adsorbate-free Ru (0001) facet, surface Ru atom (bonded to H and 9 Ru, and to Si of the adsorbate; 0.1 Å above the adsorbate-free surface's top heavy atom; one of 3 alike) beside the adsorbed product of the step SiH2* → SiH* + H* (earlier: SiH4 dissociates at its bond to H, then the fragment gives H to the face), at a coverage of 0.99/nm² / r²SCAN+rVV10 (remark: one H had left the Si atom beforehand, which the equation doesn't show; the product may have lower forms) / bond length Ru-H 1.83 Å / shortest bond length Ru-Ru 2.61 Å / longest bond length Ru-Ru 2.85 Å / bond length Ru-Si (to the adsorbate) 2.33 Å
clean (110) surface of RuAl, surface Ru atom (bonded to H, 6 Al and 4 Ru, and to C of the adsorbate; 0.2 Å above the adsorbate-free surface's top heavy atom; one of 2 alike) beside reacted CoCp2 (split into C10H8Co (on Ru) and 2 × H (on Ru)), at a coverage of 1.00/nm² / r²SCAN+rVV10 (remark: other products may be lower) / bond length Ru-H 1.82 Å / shortest bond length Ru-Al 2.60 Å / longest bond length Ru-Al 2.75 Å / shortest bond length Ru-Ru 2.96 Å / longest bond length Ru-Ru 3.10 Å / bond length Ru-C (to the adsorbate) 2.09 Å